B2GP-PLYP-D3(BJ)//ωB97X-D3(BJ) run on gas-phase dissociative ionization e⁻ + MoCl3(OEt) → MoCl3⁺ + OEt + 2 e⁻ (remark: not checked against measurements; a structure keeps a stray imaginary mode) finished: 0 K thermochemical limit for the reaction = 12.34 eV
PBE0-D3(BJ)//ωB97X-D3(BJ) run on electron-attachment-induced cleavage of vapor-phase AlF2Br into neutral AlFBr and the atomic fluorine anion (remark: not checked against measurements) finished: 0 K thermochemical limit for the reaction = 3.08 eV
B2GP-PLYP-D3(BJ)//ωB97X-D3(BJ) run on gas-phase ion-pair dissociation e⁻ + CuHCl → CuH⁺ + Cl⁻ + e⁻ (remark: not checked against measurements) finished: 0 K thermochemical limit for the reaction = 8.37 eV
ωB97M-V//ωB97X-D3(BJ) run on gas-phase dissociative electron attachment e⁻ + WF5(OSiMe3) → WF4(OSiMe3) + F⁻ (remark: not checked against measurements) finished: 0 K thermochemical limit for the reaction = 1.55 eV
B2GP-PLYP-D3(BJ)//ωB97X-D3(BJ) run on gas-phase dissociative ionization e⁻ + EtPO3H2 → CH3CHP(O)(OH)2 + H⁺ + 2 e⁻, parent molecule: ethylphosphonic acid (remark: not checked against measurements) finished: 0 K thermochemical limit for the reaction = 17.70 eV
ωB97M-V//ωB97X-D3(BJ) run on gas-phase dissociative ionization e⁻ + TiMeF3 → TiMeF2 + F⁺ + 2 e⁻ (remark: not checked against measurements) finished: 0 K thermochemical limit for the reaction = 23.33 eV
CCSD(T)//ωB97X-D3(BJ) run on electron-attachment-induced cleavage of vapor-phase RhI4 into neutral RhI3 and the atomic iodine anion (remark: not checked against measurements; a ground state's spin is unsure) finished: 0 K thermochemical limit for the reaction = -1.61 eV
CCSD(T)//ωB97X-D3(BJ) run on electron-induced loss of a singly charged sulfur cation from gas-phase MoSF4 leaving neutral MoF4 and 2 free electrons (remark: not checked against measurements; some of this molecule's thresholds have a large triples correction) finished: 0 K thermochemical limit for the reaction = 14.12 eV
B2GP-PLYP-D3(BJ)//ωB97X-D3(BJ) run on electron-attachment-induced cleavage of vapor-phase MnOCl into neutral MnCl and the atomic oxygen anion (remark: not checked against measurements) finished: 0 K thermochemical limit for the reaction = 2.40 eV
PBE0-D3(BJ)//ωB97X-D3(BJ) run on gas-phase ion-pair formation e⁻ + ZnMe(OSiMe3) → ZnMe⁺ + OSiMe3⁻ + e⁻ (remark: not checked against measurements) finished: 0 K thermochemical limit for the reaction = 8.98 eV
r2SCAN-D4//ωB97X-D3(BJ) run on the gas-phase dissociative ionization e⁻ + LaO(OH) → LaO⁺ + OH + 2 e⁻ (remark: not checked against measurements) finished: 0 K thermochemical limit for the reaction = 9.93 eV
B2GP-PLYP-D3(BJ)//ωB97X-D3(BJ) run on electron-induced loss of a singly charged iodine cation from gas-phase SiFClI leaving neutral SiFCl and 2 free electrons (remark: not checked against measurements) finished: 0 K thermochemical limit for the reaction = 11.60 eV
CCSD(T)//ωB97X-D3(BJ) run on gas-phase dissociative ionization e⁻ + GeMe4 → GeMe3 + CH3⁺ + 2 e⁻ (remark: not checked against measurements) finished: 0 K thermochemical limit for the reaction = 13.29 eV
B2GP-PLYP-D3(BJ)//ωB97X-D3(BJ) run on gas-phase dissociative ionization e⁻ + AsH2(iPr) → AsH(iPr) + H⁺ + 2 e⁻ (remark: not checked against measurements) finished: 0 K thermochemical limit for the reaction = 16.58 eV
ωB97M-V//ωB97X-D3(BJ) run on gas-phase dissociative electron attachment e⁻ + GaMe2(nBu) → GaMe2⁻ + nBu (remark: not checked against measurements) finished: 0 K thermochemical limit for the reaction = 2.09 eV
r2SCAN-D4//ωB97X-D3(BJ) run on gas-phase ion-pair dissociation e⁻ + OsO3F2 → OsO2F2⁺ + O⁻ + e⁻ (remark: not checked against measurements) finished: 0 K thermochemical limit for the reaction = 12.74 eV
B2GP-PLYP-D3(BJ)//ωB97X-D3(BJ) run on electron-induced loss of a singly charged oxygen cation from gas-phase SnO2 leaving neutral SnO and 2 free electrons (remark: not checked against measurements) finished: 0 K thermochemical limit for the reaction = 15.98 eV
ωB97M-V//ωB97X-D3(BJ) run on gas-phase dissociative electron attachment e⁻ + RhCp(C2H4) → Rh(C2H4)⁻ + Cp (remark: not checked against measurements; spin-contaminated) finished: 0 K thermochemical limit for the reaction = 2.83 eV
B2GP-PLYP-D3(BJ)//ωB97X-D3(BJ) run on gas-phase ion-pair dissociation e⁻ + TaCl2Br3 → TaCl2Br2⁺ + Br⁻ + e⁻ (remark: not checked against measurements) finished: 0 K thermochemical limit for the reaction = 6.70 eV
PBE0-D3(BJ)//ωB97X-D3(BJ) run on gas-phase dissociative ionization e⁻ + nOctSH → CH3CH2CH2CH2CH2CH2CH2CH2S + H⁺ + 2 e⁻, parent molecule: 1-octanethiol (remark: not checked against measurements) finished: 0 K thermochemical limit for the reaction = 17.18 eV
B2GP-PLYP-D3(BJ)//ωB97X-D3(BJ) run on the gas-phase dissociative electron attachment e⁻ + AlH3 → AlH2 + H⁻ (remark: not checked against measurements) finished: 0 K thermochemical limit for the reaction = 3.00 eV
CCSD(T)//ωB97X-D3(BJ) run on PH2⁻ formation through loss of neutral OH in DEA to gaseous PH2(OH) (remark: not checked against measurements) finished: 0 K thermochemical limit for the reaction = 2.53 eV
r2SCAN-D4//ωB97X-D3(BJ) run on gas-phase dissociative electron attachment e⁻ + AlH2(OMe) → AlH(OMe)⁻ + H (remark: not checked against measurements) finished: 0 K thermochemical limit for the reaction = 2.42 eV
r2SCAN-D4//ωB97X-D3(BJ) run on gas-phase dissociative electron attachment e⁻ + Te(tBu)F → TeF⁻ + tBu (remark: not checked against measurements) finished: 0 K thermochemical limit for the reaction = -0.18 eV
ωB97M-V//ωB97X-D3(BJ) run on the gas-phase dissociative electron attachment e⁻ + AsO(OH)2 → As(OH)2 + O⁻ (remark: not checked against measurements) finished: 0 K thermochemical limit for the reaction = 2.05 eV
r2SCAN-D4//ωB97X-D3(BJ) run on electron-attachment-induced cleavage of vapor-phase SeBr2 into neutral SeBr and the atomic bromine anion (remark: not checked against measurements) finished: 0 K thermochemical limit for the reaction = -1.27 eV
ωB97M-V//ωB97X-D3(BJ) run on electron-induced loss of a singly charged chlorine cation from gas-phase V(CF3)Cl3 leaving neutral V(CF3)Cl2 and 2 free electrons (remark: not checked against measurements) finished: 0 K thermochemical limit for the reaction = 16.13 eV
ωB97M-V//ωB97X-D3(BJ) run on dissociative electron attachment to gas-phase GaF3(THF) yielding F and GaF2(THF)⁻ as a loosely bound ion–neutral complex, thf: tetrahydrofuran (remark: not checked against measurements) finished: 0 K thermochemical limit for the reaction = 3.15 eV
B2GP-PLYP-D3(BJ)//ωB97X-D3(BJ) run on gas-phase dissociative electron attachment e⁻ + TiPhCl3 → TiCl3 + Ph⁻ (remark: not checked against measurements) finished: 0 K thermochemical limit for the reaction = 1.87 eV
B2GP-PLYP-D3(BJ)//ωB97X-D3(BJ) run on gas-phase dissociative ionization e⁻ + WOCl4(NHMe2) → WOCl3(NHMe2)⁺ + Cl + 2 e⁻ (remark: not checked against measurements) finished: 0 K thermochemical limit for the reaction = 9.91 eV
B2GP-PLYP-D3(BJ)//ωB97X-D3(BJ) run on gas-phase electron-impact dissociative ionization PdO(OH) + e⁻ → OH⁺ + PdO + 2e⁻ (remark: not checked against measurements) finished: 0 K thermochemical limit for the reaction = 15.62 eV
r2SCAN-D4//ωB97X-D3(BJ) run on gas-phase dissociative electron attachment e⁻ + Ti(MeCp)Cl3 → Ti(MeCp)Cl2 + Cl⁻ (remark: not checked against measurements) finished: 0 K thermochemical limit for the reaction = 0.32 eV